First-principles data

When a CeRh2B2C(100) slab (I4/mmm) (thickness t = 5.7 Å) is calculated with PBEsol, the work function is 4.1 eV.
When a VNbO4(100) slab (Cmm2) (thickness t = 9.9 Å) is calculated with r²SCAN (remark: doubtful: the cell isn't fully relaxed), the work function is 4.6 eV.
We ran BEEF-vdW on a HfAs(001) slab (Cmcm) (thickness t = 17.5 Å) and found that its work function is 3.5 eV.
When a NbW4Mo(100) slab (Cmm2) (thickness t = 9.5 Å) is calculated with r²SCAN, the work function is 4.1 eV.
When a (010) film of V4Ni2P3 (about 10 Å thick ({10-10} on the underlying hexagonal axes), with Ta for the outermost V) is calculated with PBEsol, the work function is 4.1 eV.
When a (001) surface slab of Au2Ag8Zn (thickness t ≈ 12 Å (ordered-cell indices), Cu substitution at the outermost Ag sites) is calculated with HSE06, the work function is 4.4 eV.
We ran vdW-DF2 on a Nb5Pd4As4(110) slab (I4/m) (thickness t = 22.2 Å) and found that its work function is 4.6 eV.
We ran r²SCAN on a TiNi2CuAl2(010) slab (Amm2) (thickness t = 4.2 Å) and found that its work function is 4.7 eV.
We ran PBEsol on a Ti2Co3Si(10-10) slab (P63/mmc) (thickness t = 8.3 Å) and found that its work function is 4.2 eV.
We ran HSE06 on a HfTi2Al4(101) slab (I4/mmm) (thickness t = 12.4 Å) and found that its work function is 4.5 eV.
When a Ni2Zr3Ge4(010) slab (C2/m) (thickness t = 8.0 Å) is calculated with r²SCAN, the work function is 4.3 eV.
When the V_Ga⁰ defect (next to 1 Ga, 2 S and 1 Te) in a sheet of Ga2TeS (32-atom supercell) is calculated with PBEsol (remark: doubtful), the work function is 5.6 eV.
We ran HSE06 on a TaW4Mo5(110) slab (P4/mmm) (thickness t = 8.9 Å) and found that its work function is 4.8 eV.
We ran r2SCAN+rVV10 on a sheet of SnGe2Te3 (P3m1) (1 layer) (remark: doubtful) and found that its work function is 3.7 eV.
We ran PBEsol on a sheet of ZrReSe4 and found that its work function is 5.3 eV.
We ran r2SCAN+rVV10 on a LaYO2Te(100) slab (I4mm) (thickness t = 6.0 Å) and found that its work function is 3.4 eV.
When the (110) surface of Ir2ZnAl (Fm-3m) (12.7 Å film) is calculated with r2SCAN-L, the work function is 4.9 eV.
When an YZrAs(100) slab (I4/mmm) (thickness t = 4.0 Å) is calculated with HSE06, the work function is 3.5 eV.
When the (001) surface of Sr3Au2Sn2 (C2/m) (7.6 Å film) is calculated with r²SCAN, the work function is 3.2 eV.
When a Sc5BiSe4(001) slab (Immm) (thickness t = 9.7 Å) is calculated with HSE06, the work function is 3.2 eV.
We ran rev-vdW-DF2 on a ScHfSn(100) slab (P4/nmm) (thickness t = 8.4 Å) and found that its work function is 3.9 eV.
We ran LDA on a (110) film of Ti2VSn (about 12 Å thick (on the ordered crystal's own axes), with Pb for the outermost Sn) (remark: doubtful) and found that its work function is 4.3 eV.
We ran rev-vdW-DF2 on a (110) film of NbVMn2 (about 10 Å thick) and found that its work function is 4.8 eV.
When a HfTiGe4(010) slab (Amm2) (thickness t = 3.7 Å) is calculated with PBEsol, the work function is 4.4 eV.
When the (0001) surface of VPd3 (P63/mmc) (4.4 Å film) is calculated with r²SCAN, the work function is 4.8 eV.
When a ScHfGe4(010) slab (Amm2) (thickness t = 5.7 Å) is calculated with HSE06 (remark: doubtful: the cells may differ in a second way, such as a distortion that only some of them made, so their differences needn't come from the stated change), the work function is 4.4 eV.
We ran r2SCAN+SOC on a NbRuRhAl(110) slab (P4mm) (thickness t = 4.2 Å) and found that its work function is 4.5 eV.
We ran r²SCAN on the (110) surface of Ta2Ir2AlSb (I-42d) (4.3 Å film) and found that its work function is 4.4 eV.
When a K2VBr6(111) slab (Fm-3m) (thickness t = 17.6 Å) is calculated with r²SCAN (remark: doubtful: the run may have ended in a false, metastable or unconverged electronic or spin state), the work function is 6.0 eV.
We ran HSE06 on a (010) surface slab of WIrRh (thickness ≈ 9 Å, indices referred to the ordered cell) and found that its work function is 5.2 eV.
We ran r2SCAN+D3(BJ)-ATM on an Au5Zn2(001) slab (C2/c) (thickness t = 7.3 Å) and found that its work function is 4.9 eV.
When a Ti4N5(100) slab (I4/m) (thickness t = 9.9 Å) is calculated with r²SCAN, the work function is 3.3 eV.